Calculated properties

DD-PBE0 on HSE06 geometries run on 4H-SiC (P63mc), interstitial N, 4H polytype, charge 0, spin 1/2, about Cs symmetry, nucleus: C with 4 Si at 1.84 to 1.89 Å, 3.83 Å from the atom with the most spin finished: carbon-13 contact hyperfine coupling = 13.1 MHz, b(¹³C) (where A∥ = a + 2b) = 1.78 MHz, net spin within the atom's Voronoi cell = 0.016 electrons